Calculated properties

| Compound | Space group | System | Functional | Result |
|---|---|---|---|---|
| BiMg2VO6 | #63 | - | r2SCAN meta-GGA | net magnetic moment 0.00 μB per atom |
| Cu2ScO4 | #15 | - | r2SCAN+U | formation energy -1.84 eV per atom |
| lanthanum beryllate | #15 | - | HSE06 hybrid DFT | calculated least direct gap 5.70 eV |
| YZrPd2 | #38 | - | RPA on RPBE's orbitals, for r2SCAN's lowest face | surface energy by the RPA 1.50 J/m² |
| RuIr2B2 | #194 | - | r2SCAN meta-GGA | formation energy -0.23 eV per atom |
| Cu3AsSeS3 | #8 | - | r2SCAN meta-GGA | density 4.84 g/cm³; energy above competing phases 33 meV/atom; cohesive energy 3.50 eV/atom; states at Fermi level 0.09 per eV per atom |
| Zr17MoO18 | P-62m | - | r2SCAN meta-GGA | formation energy -2.79 eV per atom |
| Nb4CoGa | #124 | temperature: 300 | r2SCAN meta-GGA | share of the heat-carrying phonons' scattering that is by four-phonon collisions at 300 K by the Boltzmann equation in r2SCAN 5.8 %; free path beyond which half of the heat is carried at 300 K by the Boltzmann equation in r2SCAN 52.1 nm |
| Hf2SiC | #194 | - | r2SCAN meta-GGA | formation energy -0.85 eV per atom |
| perovskite strontium hafnium sulfide | - | - | r2SCAN meta-GGA | calculated band gap 1.82 eV |
| Th7Co4Si9 | #174 | - | r2SCAN meta-GGA | bulk modulus 120 GPa |
| YF3 | P-3c1 | - | HSE06 hybrid DFT | calculated least direct gap 10.02 eV; calculated band gap with spin-orbit coupling 10.01 eV |
| CaAu(BF4)F6 | R-3 | - | HSE06 hybrid DFT | calculated band gap 4.26 eV |
| Ti2TaW2C5 | #194 | dilute limit of Cu doping | r2SCAN meta-GGA | heat of solution of Cu 2.95 eV; heat of solution of Cu at saturation 2.95 eV; change of volume by one atom of Cu -1.6 Å³; excess of the heat at saturation over that from the element 0.00 eV |
| Pd6SiSb | #26 | (100) facet | r2SCAN meta-GGA | surface energy 1.14 J/m² |
| LiBe2InTe4 | #82 | Na_Be | the study of a defect (r2SCAN, along one configuration coordinate) | room-temperature width of the acceptor's emission band 0.18 eV |
| Ag2HgGeSeS3 | #8 | - | r2SCAN meta-GGA | formation energy -0.28 eV per atom |
| Al2CrTe4 | #164 | - | r2SCAN+U+rVV10 | density 4.85 g/cm³; energy above competing phases 31 meV/atom; states at Fermi level 0.25 per eV per atom |
| Pt2AuSn2Te2 | #164 | - | r2SCAN meta-GGA | formation energy -0.40 eV per atom |
| Cu3Mg5TaN6 | C2 | interstitial He | r2SCAN meta-GGA | binding energy of one added He atom -0.28 eV; volume that one added He atom takes up 0.9 Å³; change of the cell's net moment with one He atom added 0.00 μB |
| CaBiZnVO6 | #11 | - | HSE06 hybrid DFT | calculated least direct gap 4.43 eV |
| Ba4AgSc2O7Br2 | #107 | - | r2SCAN+rVV10 | calculated band gap 0.00 eV |
| MnCoPtSn | #131 | (112) facet | r2SCAN meta-GGA | adsorption energy of O by r2SCAN 0.00 eV |
| LaYCu4 | #71 | - | r2SCAN meta-GGA | density 6.88 g/cm³; cohesive energy 4.15 eV/atom; states at Fermi level 0.535 per eV per atom |
| Sr2La2Mg2TaSbO12 | #4 | - | HSE06 hybrid DFT | net magnetic moment 0.00 μB per atom |
| PbHg3S4 | #121 | - | r2SCAN meta-GGA | density 6.92 g/cm³; cohesive energy 2.24 eV/atom |
| WPt3 | #59 | (011) facet | r2SCAN meta-GGA | surface energy 2.34 J/m² |
| lead(IV) sulfide | #164 | (10-10) facet | r2SCAN+rVV10 | surface energy 0.25 J/m² |
| Sn3Ta5O15 | #8 | - | r2SCAN meta-GGA | density 7.76 g/cm³; energy above competing phases 105 meV/atom; cohesive energy 6.59 eV/atom; states at Fermi level 0.14 per eV per atom |
| β-MoGe2 | I4/mmm | - | r2SCAN+rVV10 | shear modulus 155 GPa; Young's modulus 363 GPa |
| TaSiTe | P4/nmm | - | r2SCAN meta-GGA | net magnetic moment 0.00 μB per atom |
| ordered Li2Cd0.5Zn0.5In2Se2S3 | #5 | - | HSE06 hybrid DFT | calculated least direct gap 2.82 eV |